According to r²SCAN, Sc4Co2Rh [R-3m] has a density of states at the Fermi level of 0.34 per eV per atom.

According to r2SCAN+rVV10, monoclinic AgMnP₂S₆ [C2] has a magnetic moment per atom of 0.00 μ_B/atom.

At the r²SCAN level, tetragonal Sr₄MgFe₂O₆S₂ [P4̄m2] shows a main component V_zz of the EFG tensor at S of -4.60 ×10²¹ V/m², an asymmetry parameter η of the S EFG tensor of 0.30, a modulus of the sulfur nuclear quadrupole coupling e²Qq/h of 7.72 MHz and a frequency of the uppermost S NQR line of 3.92 MHz.

According to r²SCAN, orthorhombic Sc₆AuAl₅ [Cmmm] has a reflectivity (450 nm) of 51 %, a reflectivity (550 nm) of 56 %, a reflectivity (633 nm) of 58 % and a reflectivity (650 nm) of 58 %.

According to r²SCAN, tetragonal Ta₂Ru₃Zn [P4/mmm] has a worst-axis ρ_0λ of 208 ×10⁻¹⁶ Ω m².

At the r2SCAN+U level, triclinic Ca₂CrWO₆ [P1̄] shows a formation enthalpy of -2.77 eV/atom.

At the r2SCAN+rVV10 shifted to the HSE06 gap level, Cs6HgBr5 [C2/m] shows a real part of the refractive index at 589 nm with the electric field 35° off the a axis of 1.62, an index of refraction along b at a wavelength of 589 nm of 1.76 and an index of refraction at 589 nm for light polarized 17° from the c-axis of 1.78.

At the r²SCAN level, Mg14ZrNi [P-6m2] shows a PDOS(E_F) of zirconium 4d orbitals per eV per atom of Zr of 1.43 and a PDOS(E_F) of nickel 3d orbitals per eV per atom of Ni of 0.47.

At the r²SCAN level, GdYS2F2 [P4mm] shows a shortest Y–F bond length of 2.45 Å, a shortest Gd–F bond length of 2.47 Å, a shortest Y–S bond length of 2.82 Å and a shortest Gd–S bond length of 2.83 Å.

According to r2SCAN shifted to the HSE06 gap, orthorhombic K₂PbSnO₄ [Pmn2₁] has a threshold energy for direct absorption of 1 per micrometer of 3.73 eV, a theoretical absorption onset relative to the band gap of 0.03 eV, a threshold energy for direct absorption of 10 per micrometer of 3.92 eV, a 589 nm absorption coefficient due to k-conserving transitions of 0.00 per μm and a maximum theoretical PV efficiency for a 0.5-micrometer-thick absorber (direct absorption only) of 0.4 %.

According to r2SCAN+rVV10, trigonal Y₃As₂ [P3̄m1] has a 4d orbital population per Y atom (occupied states) of 2.0, a 4s orbital population per As atom (occupied states) of 1.5, an arsenic 4s band centre (filled states only, Fermi level at zero) of -11.05 eV, a 4p orbital population per As atom (occupied states) of 3.9 and an arsenic 4p band centre (filled states only, Fermi level at zero) of -3.04 eV.

According to r²SCAN, cubic ZrAgAuZn [F4̄3m] has a reflectance dip wavelength of 580 nm and a R_min at the reflectivity dip of 46 %.